DFT results

- Hf3SiC2 (space group P6_3/mmc): r2SCAN, intrinsic part, bands filled at 300 K spin Hall conductivity in r2SCAN with the spin along its own flow 85 ħ/e S/cm, spin Hall conductivity in r2SCAN -338 ħ/e S/cm